DFT results

Task: estimate the r²SCAN+rVV10 result for RbAs4O6Br in No. 216.
Answer: theoretical density 3.85 g/cm³, energy relative to the most stable decomposition products 156 meV/atom and energy of cohesion 3.93 eV atom⁻¹

Task: estimate the DFT (PBEsol) result for HgTi2Si2N5 in No. 166.
Answer: theoretical density 6.01 g/cm³ and DOS(E_F) 0.16 per eV per atom

Q: What does r²SCAN+rVV10 give for Ge23Si4 in No. 227?
A: The theoretical density is 4.95 g/cm³, the energy relative to the most stable decomposition products is 6 meV/atom and the energy of cohesion is 4.17 eV atom⁻¹.

Q: What does vdW-DF-cx give for LiBa2TcO6 in No. 225?
A: The theoretical density is 6.08 g/cm³ and the energy relative to the most stable decomposition products is -134 meV/atom.

Q: What does DFT (r2SCAN) give for A15 triniobium tin in No. 223?
A: The theoretical density is 8.85 g/cm³, the energy of cohesion is 5.87 eV atom⁻¹ and the DOS(E_F) is 1.38 per eV per atom.
Measurements on it find a density of 8.95 g/cm³ (Cr3Si type).

Task: estimate the r²SCAN+rVV10 result for Li2CdSe2 in No. 160.
Answer: theoretical density 4.21 g/cm³, energy relative to the most stable decomposition products 24 meV/atom and energy of cohesion 3.11 eV atom⁻¹

Task: estimate the r²SCAN+rVV10 result for KAcPo2 in No. 156.
Answer: theoretical density 5.80 g/cm³ and energy of cohesion 3.80 eV atom⁻¹

Q: What does r²SCAN+rVV10 give for Y5I8 in No. 12?
A: The theoretical density is 5.04 g/cm³, the energy relative to the most stable decomposition products is 56 meV/atom, the energy of cohesion is 3.89 eV atom⁻¹ and the DOS(E_F) is 0.30 per eV per atom.

Task: estimate the DFT (r2SCAN) result for K2Be(CN2)2 in I-42d.
Answer: theoretical density 2.04 g/cm³ and energy of cohesion 5.03 eV atom⁻¹

Task: estimate the DFT (r2SCAN) result for LaCu2Si2 in I4/mmm.
Answer: theoretical density 6.28 g/cm³, energy relative to the most stable decomposition products -60 meV/atom, energy of cohesion 4.83 eV atom⁻¹ and DOS(E_F) 0.28 per eV per atom

Task: estimate the DFT (r2SCAN) result for Li2NiSn2 in No. 141.
Answer: theoretical density 5.73 g/cm³, energy relative to the most stable decomposition products -3 meV/atom, energy of cohesion 3.20 eV atom⁻¹ and DOS(E_F) 0.38 per eV per atom

Q: What does DFT (r2SCAN) give for TiMo in No. 227?
A: The theoretical density is 7.45 g/cm³, the energy of cohesion is 5.22 eV atom⁻¹ and the DOS(E_F) is 1.289 per eV per atom.

Task: estimate the DFT (r2SCAN) result for NaTaWB6 in No. 160.
Answer: theoretical density 9.31 g/cm³, energy relative to the most stable decomposition products 32 meV/atom, energy of cohesion 6.40 eV atom⁻¹ and DOS(E_F) 0.07 per eV per atom

Q: What does rev-vdW-DF2 give for lithium magnesium nitride (LiMgN) in No. 129?
A: The theoretical density is 2.08 g/cm³ and the energy relative to the most stable decomposition products is 173 meV/atom.
Measurements on LiMgN (antifluorite type) find a density of 2.41 g/cm³.

Q: What does DFT (r2SCAN) give for Ti2O3F in No. 123?
A: The theoretical density is 4.28 g/cm³, the energy relative to the most stable decomposition products is 70 meV/atom and the DOS(E_F) is 0.23 per eV per atom.
Measurements on Ti2O3F (rutile, P42/mnm) find a density of 4.26 g/cm³ (X-ray density, X-ray cell).

Task: estimate the DFT (r2SCAN) result for lutetium trifluoride (LuF3) in No. 62.
Answer: theoretical density 8.31 g/cm³ and energy of cohesion 6.13 eV atom⁻¹
When it is measured, the density is 8.3 g/cm³ (orthorhombic, 298 K).

Task: estimate the DFT (r2SCAN) result for NaLiBa2F6 in Fm-3m.
Answer: theoretical density 5.12 g/cm³, energy relative to the most stable decomposition products 44 meV/atom and energy of cohesion 4.90 eV atom⁻¹

Q: What does DFT (r2SCAN) give for NaAuIn2 in No. 63?
A: The theoretical density is 8.07 g/cm³, the energy relative to the most stable decomposition products is -46 meV/atom and the DOS(E_F) is 0.31 per eV per atom.

Q: What does r²SCAN+rVV10 give for calcium magnesium silicide (CaMgSi) in No. 216?
A: The theoretical density is 2.02 g/cm³, the energy relative to the most stable decomposition products is 100 meV/atom and the energy of cohesion is 3.36 eV atom⁻¹.

Task: estimate the DFT (r2SCAN) result for zinc hydride (ZnH2) in No. 122.
Answer: theoretical density 3.12 g/cm³, energy relative to the most stable decomposition products 65 meV/atom and energy of cohesion 1.98 eV atom⁻¹

Task: estimate the DFT (r2SCAN) result for Mg3Tl in No. 139.
Answer: theoretical density 5.06 g/cm³, energy of cohesion 1.84 eV atom⁻¹ and DOS(E_F) 0.386 per eV per atom

Q: What does DFT (r2SCAN) give for Li2In3 in No. 141?
A: The theoretical density is 5.20 g/cm³, the energy of cohesion is 2.38 eV atom⁻¹ and the DOS(E_F) is 0.277 per eV per atom.

Q: What does r²SCAN+rVV10 give for Rb2NaAlSb2 in No. 72?
A: The theoretical density is 3.78 g/cm³, the energy relative to the most stable decomposition products is -64 meV/atom and the energy of cohesion is 2.63 eV atom⁻¹.

Q: What does r²SCAN+rVV10 give for barium cadmium pyrophosphate (BaCdP2O7) in No. 2?
A: The theoretical density is 4.79 g/cm³, the energy relative to the most stable decomposition products is -23 meV/atom and the energy of cohesion is 5.42 eV atom⁻¹.